First-principles data

1. InTl2Sc3Te6 in No. 12: HISS computed band-gap energy 0.63 eV
2. InTi2Hf in No. 47: HSE06 computed band-gap energy 0.00 eV
3. Ag2Au3 in No. 71: LDA (VWN) computed band-gap energy 0.00 eV
4. LiLuC in F-43m, on the lattice of LiScC: DD-RSH-CAM computed band-gap energy 1.30 eV
5. ZnCd2SeTe2 in No. 119, +2.4% [001]/[100] shear strain: HSE06 computed band-gap energy 1.45 eV
6. TaRbF6 in No. 225: HSE06 computed band-gap energy 8.81 eV
7. Ga2Al3As3Sb2 in Imm2: LDA computed band-gap energy 0.63 eV
8. ordered Sc0.25In0.25Ga0.5N in No. 10, +1% uniaxial deformation along [001]: HSE06 computed band-gap energy 1.89 eV
9. B3N2P in No. 119, P = 5 GPa: LDA computed band-gap energy 1.39 eV
10. GaAl5InP4Sb3 in No. 8: DD-r²SCANH computed band-gap energy 1.07 eV
11. Al2Ti3 in No. 166: HSE06 (remark: doubtful) computed band-gap energy 0.00 eV
12. MoTi5C4Si2 in P3m1: SCAN computed band-gap energy 0.00 eV
13. β-NaS: HSE06 computed band-gap energy 2.37 eV
14. AlYSc2N4 in No. 99, lattice fixed to that of Sc2InAlN4: PBEsol computed band-gap energy 0.00 eV
15. 2H-YCuO2 in P63/mmc: r²SCAN+D3(BJ)-ATM computed band-gap energy 2.97 eV [observed: YCuO2 (phase not stated): optical gap 3.5 eV]
16. pyrite-type SnO2 in No. 205, -0.5% uniaxial deformation along [111]: HSE06 computed band-gap energy 2.69 eV [observed: unstrained SnO2 (phase not stated): band gap 3.6 eV (bulk, approximate)]
17. Te2Se in P63mc, +3% uniaxial strain along [1-100]: r²SCAN+D3(BJ) computed band-gap energy 0.44 eV
18. Cr2V3 in No. 69: rev-vdW-DF2 computed band-gap energy 0.00 eV
19. PtAgSb in No. 216, lattice fixed to that of CuPtSb: LDA computed band-gap energy 0.00 eV
20. GaNbHfC in No. 164: HISS computed band-gap energy 0.00 eV
21. AgYSSe in R3m, on the lattice of NaYSSe: TASK computed band-gap energy 2.74 eV
22. Sn3VSe8 in No. 10: HSE06+D3(BJ) (remark: doubtful: it relaxed to a cell whose proportions differ from the given one's by over 8%) computed band-gap energy 0.00 eV
23. WV2S6 in R-3: HSEsol computed band-gap energy 0.00 eV
24. InB4P4Sb in No. 82, lattice fixed to that of GaB4P4Sb: HSE06 computed band-gap energy 1.66 eV
25. BiSeO in No. 139: r²SCAN0 computed band-gap energy 1.91 eV
26. Ti3O in No. 167: optB88-vdW computed band-gap energy 0.00 eV
27. rhombohedral Bi2Se3 in R-3m, -4.5% uniaxial strain along [0001], other dimensions held: MVS computed band-gap energy 0.74 eV [observed: unstrained Bi2Se3 (tetradymite type, R-3m): band gap 0.28 eV]
28. CsScCdBr6 in P312, on the lattice of CsScCdCl6: GW (G0W0@r²SCAN) computed band-gap energy 5.81 eV
29. A15 PtCr3, P = 6 GPa: MS-B86bl computed band-gap energy 0.00 eV
30. Ti4GePN2 in No. 187, lattice fixed to that of V4GePN2: HISS computed band-gap energy 0.00 eV
31. W4Ta in No. 2: LDA (VWN) computed band-gap energy 0.00 eV
32. cubic CsO4Cl: PBEsol+D3(BJ) computed band-gap energy 5.75 eV